| crystal | space group | system | method | remark | result |
|---|---|---|---|---|---|
| Si₃₀C₁₀O₅₅H₃₀ model of organosilicate glass (SiCOH) with a methyl-to-silicon ratio of 1:3 | - | reaction Si-O + HBr → Si-Br + H-O of one molecule with one Si-O bond, at one 1.63 Å bond picked for a low product, with the attacked Si bonded to 3 O and 1 C, and the leaving O to 2 Si at an angle of 151° to the bond | transition-state theory on r2SCAN+rVV10 | not checked against measurements; the glass is a bond-switching model; may be several orders of magnitude too high; rough, as the saddle's unstable mode wasn't resolved; no tunnelling or back reaction | log10 of the rate constant in s⁻¹ (once the molecule is beside the bond, 25 °C) -4.7; log10 of the rate per bond in s⁻¹ (in equilibrium with the gas at 1 bar, 25 °C) -13.8 |
| amorphous Co35Mo65 | - | melt-quenched, begun with parallel moments, atoms at rest | LDA + Kubo-Greenwood on PBEsol geometries | the same calculation in PBEsol missed its lab check on glasses; a learned potential made the glass | residual resistivity of one spin channel alone (spin parallel to the starting moments) 200 μΩ cm; residual resistivity of one spin channel alone (spin antiparallel to the starting moments) 200 μΩ cm |
| C | Fd3̄m, #227 | point defect Fe(C), in its lowest form at each charge | DD-r2SCAN | - | relaxation volume (charge 0) 7.8 Å³; slope of the formation energy with tensile biaxial strain in the (001) plane (charge 0) -407 meV/%; slope of the formation energy with tensile strain under uniaxial stress along [110] (charge 0) -201 meV/% |
| an O vacancy in amorphous In-Ga-Mg oxide (In:Ga:Mg = 1:1:1) | - | mean over sites | HISS | a learned potential made the glass; not checked against measurements; in r2SCAN it would probably ionise first at most sites; a larger cell would probably lower r2SCAN's barrier at most sites | lowest single-hop barrier (charge 0, the vacancy moves) 2.05 eV |
| HfZrO4 | Pc | C on O's site next to Sc on Hf's site, an ordered alloy, in its lowest form at each charge | r²SCAN | the pair may not be bound; not checked against measurements | lowest principal value of the elastic dipole (positive if it expands the crystal) (charge -3, Fermi level at the valence band top) 5.9 eV; middle principal value of the elastic dipole (positive if it expands the crystal) (charge -3, Fermi level at the valence band top) 19.5 eV; highest principal value of the elastic dipole (positive if it expands the crystal) (charge -3, Fermi level at the valence band top) 20.0 eV |
| Pca2_1 HfO₂:La with 6.25% La on the cation sublattice and 1.56% compensating plus 3.12% uncompensated V_O on the O sublattice | - | stress-free, one quasi-random Hf30La2O61 cell, uniform polarization reversal with oxygen crossing the cation planes, through Pbcm | r²SCAN | not checked against measurements; an electronic state is unsure | energy of the reversed state relative to the start, with the dopants left in place 7.7 meV per formula unit; spontaneous polarization (half the charge switched along c) 71.8 μC/cm² |
| first transition state in the aqueous cleavage of the Si-H bond of Si(CH3)3-H (a cluster model of hydrogen-rich SiC or SiCO) by F⁻ | - | 3 further explicit waters, etchant at 1 mol/L, associative path; at this point: Si-F forms | B3LYP-D4/C-PCM | - | Si-H distance (bond to the leaving group) 1.576 Å; magnitude of the imaginary frequency 102 cm-1; Si-F distance (forming bond) 2.148 Å; angle between the forming bond and the bond to the leaving group 174 degrees |
| sapphire (Al₂O₃) | - | Ge(Al)-Zr(Al), charge -1, spin 1/2, about C3 symmetry, nucleus: Al with 6 O at 1.79 to 1.99 Å, 2.99 Å from the atom with the most spin, mean of 3 alike | HSE | the isotropic part lacks core polarization | principal ²⁷Al hyperfine value (smallest in size) 3.48 MHz; principal ²⁷Al hyperfine value (middle in size) 3.89 MHz; principal ²⁷Al hyperfine value (largest in size) 4.92 MHz |
| CH₃CCHCCH₂* fragmentation step giving CH₂CCHC* + CH₃* on a CoSi₂(110) slab with an Co/Si mixed termination | - | - | rev-vdW-DF2 | - | C-C distance in the transition state (breaking bond) 2.17 Å; magnitude of the transition state's imaginary frequency (rigid slab) 305 cm-1; net Bader charge on the adsorbate in the transition state -1.77 e; zero-point correction to the forward barrier -0.09 eV |
| a CuInP2S6-type monolayer of CuGaP2Se6 at the transition state of uniform reversal with its dipole opposite to the polar form's | - | the polar form is taken with its dipole pointing up, in an applied vertical field D/ε0, positive upward, atoms held fixed | GGA-PBEsol | not checked against measurements | energy relative to its polar form at -2 V/nm 16.13 meV per 10-atom cell; energy relative to its polar form at -1 V/nm 23.63 meV per 10-atom cell; energy relative to its polar form at -0.4 V/nm 28.19 meV per 10-atom cell; energy relative to its polar form at 0 V/nm 31.26 meV per 10-atom cell; energy relative to its polar form at 0.4 V/nm 34.35 meV per 10-atom cell; energy relative to its polar form at 1 V/nm 39.02 meV per 10-atom cell |
| wurtzite AlN | - | Hf(Al)-Ti(Al), charge 0, spin 1, about C1 symmetry, nucleus: N with 3 Al at 1.88 to 1.90 Å and 1 Hf at 2.09 Å, 4.8 Å from the atom with the most spin | r2SCAN on HSE06 geometries | - | quadrupole coupling eQVzz/h of ¹⁴N -0.80 MHz; net spin on the atom (in its Voronoi cell) 0.031 electrons |
| clean (110) surface of GaAs | - | reaction Mg(C5H5)2(g) → MgC5H5* + C5H5* (dissociative adsorption; MgC5H5 goes to the Ga atom and C5H5 to the As atom) at two top atoms that face each other across a trough (bare Ga and bare As), 1.35 nm² cell | r2SCAN+rVV10 | not checked against measurements | adsorption energy before reaction (negative if bound) -0.91 eV; reaction energy (from the separated reactants to the product) 0.95 eV |
| hydroxylated monoclinic ZrO2(-111), with 4.5 bridging OH per nm² | - | C atom (bonded to H, 2 C and Hf; one of 2 alike) of intact adsorbed HfCp(NMe2)3, coverage 0.75 per nm² | r2SCAN+rVV10 | partly dissociated, with a bond stretched by over 18%; at best metastable, as a reacted form is lower; a bond of the surface opens | bond length C-H 1.08 Å; shortest bond length C-C 1.42 Å; longest bond length C-C 1.43 Å; bond length C-Hf 2.58 Å; height above the adsorbate-free surface's top heavy atom 3.1 Å |
| a Si dangling bond (backed by three C) near the interface of SiO2 on the polar faces of 4H-SiC (model 3) | - | 0.6 Å into the 4H-SiC from interface 1, the Si face, (0001), of 4H-SiC against SiO2, total charge 0, reaction: Si• + HF → Si-F + H | RPBE | one path at one site in one model; not checked against measurements | reaction energy from separated reactants to separated products -0.24 eV |
| amorphous Ga-Zn oxide (Ga:Zn = 2:1) | - | Zn atom (bonded to 4 O; 3.81 Å from the defect) (the higher in coupling of 2 such) at an O vacancy (charge 0; the missing O was bonded to 2 Ga and 1 Zn; nearest metals Ga at 1.4 Å, Ga at 1.7 Å, Zn at 2.1 Å, Ga at 3.5 Å and Ga at 3.8 Å) | HSE06 on r2SCAN geometries | such values missed their lab check; a learned potential made the glass | quadrupole coupling C_Q of ⁶⁷Zn 46.7 MHz |
| GaN(0001) with three Cl for every four top Ga atoms | - | reaction Ga* + Cl* + CH3COOH(g) → Ga(CH3COO)* + HCl(g) at a top Ga atom (originally bonded to 3 N and 2 Cl), 1.05 nm² cell | RPBE//r2SCAN+rVV10 | not checked against measurements; the polar slab has an unscreened field | reaction energy of the ligand's uptake -0.12 eV |
| H₂O₂-mediated oxidation of the SiGe model compound Ge(GeH₃)(SiH₃)₂–H at the Ge–H bond in water | - | 3 further explicit waters, etchant at 1 mol/L, one-step oxidation | ωB97M-V/C-PCM//B3LYP-D4 | this method missed its lab check; probably too high, as this functional overestimates saddles with a long O-O bond | Gibbs energy of the transition state relative to the separated reactants (Ge-O forms, H-O forms, Ge-H breaks, O-O breaks and H transfer, 25 °C) 169.7 kJ/mol |
| Al(hfac)(CH3)2 adsorbed on Rh(100) | - | hfac: hexafluoroacetylacetonate | optB88-vdW//rev-vdW-DF2 | the same calculation in rev-vdW-DF2 missed its lab check on binding energies | harmonic free energy of adsorption at 10 Pa (200 °C) -1.04 eV; harmonic free energy of adsorption at 10 Pa (300 °C) -0.69 eV; harmonic free energy of adsorption at 10 Pa (400 °C) -0.34 eV |
| outward hopping of S at the Si termination of TaSi₂(101̄2) | - | 1.0 S atoms/nm², from its most stable site up to 2.15 Å deep to that on the surface | BEEF-vdW + harmonic transition-state theory on rescaled rev-vdW-DF2 geometries and vibrations | not checked against measurements; a host atom moved far off its site; metastable, as a structure with a displaced host atom lies over 1 eV lower; a lower route may have been missed | log10 of the rate constant in s⁻¹ (200 °C) 7.5; log10 of the rate constant in s⁻¹ (300 °C) 8.4; log10 of the rate constant in s⁻¹ (400 °C) 9.1 |
| polar o-ZrO₂ co-doped with cation-site Al (6.25%) and anion-site H (3.12%) | - | stress-free, one quasi-random Zr30Al2O62H2 cell | HSE06 on r2SCAN+rVV10 geometries | not checked against measurements | calculated band gap (counting any defect levels) 5.27 eV |
| gas-phase reaction of SiH₃N(CH₃)₂ with CH₃SH giving SiH₂(N(CH₃)₂)(SCH₃) and H₂ | - | - | PW6B95-D3(BJ)//ωB97X-D3(BJ) | the same calculation in ωB97M-V missed its lab check on activation energies | activation enthalpy at 298 K (from separated reactants, singlet path) 147.9 kJ/mol |
| clean β-Si₃N₄(0001) slab | - | band of the antisymmetric N-C stretch of CH3 bonded to N (mixed with the rock of CH3 bonded to N; one mode per cell) at the reacting site after the step SiMe3(NMe2) → SiMe3* + NMe2*, 1.5 nm² cell | GGA-PBEsol | such values missed their lab check in r2SCAN+rVV10; the product may have lower forms | harmonic wavenumber 1184 cm-1 |
| third transition state along the aqueous fluorine anion (F⁻) etching pathway of SiGe, modeled as Si-Ge bond cleavage in the Si(OH)F₂-GeH₃ cluster | - | 3 further explicit waters, etchant at 1 mol/L, associative path; at this point: H transfer | ωB97M-V/SMD//B3LYP-D4 | - | intrinsic atomic orbital charge on the central Si 2.10 e; intrinsic atomic orbital charge on the leaving Ge -0.40 e |
| freestanding anatase (I41/amd) TiO₂ (100) slab with 8 cation layers | - | 2×1 cell, with 4 NH3 taken up on each face per 72 Å² cell | r2SCAN+rVV10 | not checked against measurements | surface energy (mean of both faces, relative to the crystal and free NH3 at 0 K) 0.18 J/m2 |
| isolated Pd adatom at the B-type step (triangular microfacet) on Cu(111) | - | - | transition-state theory on r2SCAN+rVV10 | this method missed its lab check on barriers | rate per path of hopping along the step's foot (25 °C) 330000 s⁻¹; rate per path of hopping along the step's foot (100 °C) 7.6e+06 s⁻¹; rate per path of hopping along the step's foot (250 °C) 2.7e+08 s⁻¹; rate per path of hopping along the step's foot (400 °C) 2e+09 s⁻¹ |
| amorphous Ga-Zn-O with Ga:Zn = 5:1 | - | Ga atom (bonded to 5 O; 3.08 Å from the defect) at an O vacancy holding one H (charge +1; as H on metal; the missing O was bonded to 3 Ga; nearest metals Ga at 1.7 Å, Ga at 2.7 Å, Ga at 2.8 Å, Ga at 3.1 Å and Ga at 3.4 Å) | HSE06 on r2SCAN geometries | such values missed their lab check; a learned potential made the glass | quadrupole coupling C_Q of ⁷¹Ga 16.7 MHz |
| adsorbed RuCl₂(CO)₃ splitting into adsorbed RuCl₂(CO)₂ and adsorbed CO on the Al-terminated (100) facet of RuAl, precovered with 1.9 CH₃CH(CH₂)CH₃ nm⁻² | - | 1.07 nm² cell | rev-vdW-DF2 | - | Ru-C distance in the transition state (breaking bond) 2.63 Å; magnitude of the transition state's imaginary frequency (rigid slab) 53 cm-1; net Bader charge on the adsorbate in the transition state -2.92 e; zero-point correction to the forward barrier -0.03 eV |
| amorphous In2O3 | - | In atom (bonded to 5 O; 3.74 Å from the defect) at interstitial H (charge -1; as a hydroxyl; nearest metals In at 2.5 Å, In at 2.6 Å, In at 2.8 Å, In at 2.9 Å and In at 3.0 Å) | LAK on r2SCAN geometries | such values missed their lab check, which had only other elements; a learned potential made the glass; it may ionize in a larger cell; metals trap two of the electrons, and in HSE06 such forms are almost never as stable as charge +1; includes a lasting rearrangement of the glass | quadrupole coupling C_Q of ¹¹⁵In 161 MHz |
| bare Re(0001) | - | ordered monolayer of the carboxylic acid C7H6O2 (R-COOH → RCOO* + ½ H2, R = phenyl), 3.81 molecules per nm², 2 per cell | rev-vdW-DF2 | this kind of calculation missed its lab check; a ring has leant over, and binds through its carbons | monolayer thickness (from the uncoated surface's top atom to the molecules', not counting H) 5.3 Å |
| the aqueous equilibrium [TiO(OH)4]²⁻ + C4H6O5 ⇌ [Ti(C4H3O5)(OH)3]²⁻ + 2 H2O | - | ligand, in any protonation state: L-malate | PBE0-D3(BJ)/SMD//B3LYP-D4 with 12 explicit outer waters | not checked against measurements, and ωB97M-V/SMD's mean absolute error on binding constants is 2.5 log units | log10 of the equilibrium constant at 25 °C 16.1 |
| dimerized (100) surface of Si₀.₅Ge₀.₅ with (2×1) periodicity and one chlorine atom adsorbed on each dimer atom | - | surface Si atom (bonded to 3 Ge, and to F of the adsorbate; 3.3 Å below the adsorbate-free surface's top heavy atom) beside reacted ClF3 (split into Cl (on Si) and 3 × F (on Si)), coverage 0.82 per nm² | HSE06 ΔSCF on r2SCAN+rVV10 geometries | one random arrangement of the alloy; other products may be lower | core-level Si 2p3/2 binding energy (from the vacuum level of the adsorbate-free surface, calibrated to one measured line) 106.43 eV; core-level Si 2p3/2 binding-energy shift (relative to the substrate's own line) 0.99 eV |
| In-Ga-Zn oxide (amorphous, 2:1:3 metal atomic ratio) | - | O atom (neighbours Zn at 1.90 Å (which has 4 O), In at 2.08 Å (5 O), In at 2.15 Å (6 O), In at 2.28 Å (6 O)), defect-free, quenched sample 3 | HSE06 ΔSCF on r2SCAN geometries | not checked against measurements; a learned potential made the glass | core-level O 1s binding-energy shift (relative to its element's mean in the defect-free film) -0.04 eV |